* Hf1 Pt1 Sc1 [Pnma], neutral Sc(Pt) center, calculated in a cell of 24 atoms: r2SCAN meta-GGA density of states within about 0.4 eV of the Fermi energy 0.764 states/eV per atom
* In1 Ni3 Sn2 [P6/mmm], neutral v(In) center, calculated in a cell of 36 atoms: HSE06 hybrid DFT density of states within about 0.4 eV of the Fermi energy 0.352 states/eV per atom
* Ga1 Si1 Sr1 [I4_1md], neutral C(i) center, calculated in a cell of 30 atoms: DFT (PBEsol) density of states within about 0.4 eV of the Fermi energy 0.376 states/eV per atom
* Ag1 O2 Yb1 [R-3m], neutral H(i) center, calculated in a cell of 28 atoms: r2SCAN meta-GGA (remark: doubtful) density of states within about 0.4 eV of the Fermi energy 2.341 states/eV per atom
* TaMoN [P4/nmm], Li substituting for Mo, 6.25% Li: DFT (PBEsol) density of states within about 0.4 eV of the Fermi energy 0.319 states/eV per atom
* Co4 Ir4 Rh1 Ti3 [P2/m]: DFT-LDA density of states within about 0.4 eV of the Fermi energy 1.156 states/eV per atom, electron spin polarization in an energy window around E_F -8.34 %, largest local magnetic moment (spin contribution) 0.304 Bohr magnetons
* Hf5 Si4 [P6_3/mcm], As(Si) center (8-fold site), 6.25% As doping: r2SCAN meta-GGA density of states within about 0.4 eV of the Fermi energy 0.374 states/eV per atom
* HfCo4Al3 [P4/mmm], Nb substituting for Hf, 1 in 4: r2SCAN meta-GGA density of states within about 0.4 eV of the Fermi energy 0.401 states/eV per atom, electron spin polarization in an energy window around E_F 48.41 %, M_tot per cell 6.576 Bohr magnetons, largest local magnetic moment (spin contribution) 0.620 Bohr magnetons
* B4 Zr3 [Immm], neutral v(Zr) center (12-fold site), calculated in a cell of 35 atoms: HSE06 hybrid DFT density of states within about 0.4 eV of the Fermi energy 0.407 states/eV per atom
* AlB2-type manganese diboride, Li(Mn) center, 1 in every 8 substituted: DFT (PBEsol) (remark: not the ground state) density of states within about 0.4 eV of the Fermi energy 0.329 states/eV per atom, electron spin polarization in an energy window around E_F 0.40 %, M_tot per cell 11.79 Bohr magnetons, largest local magnetic moment (spin contribution) 2.029 Bohr magnetons
* Fe1 Ni4 Pt4 [I4/mmm], neutral v(Ni) center, calculated in a cell of 27 atoms: r2SCAN meta-GGA density of states within about 0.4 eV of the Fermi energy 0.746 states/eV per atom, electron spin polarization in an energy window around E_F -46.75 %, M_tot per cell 23.02 Bohr magnetons, largest local magnetic moment (spin contribution) 3.388 Bohr magnetons
* Rh3 Ti1 [Pm-3m], Re(Ti) center, 12.5% Re doping: SCAN density of states within about 0.4 eV of the Fermi energy 0.708 states/eV per atom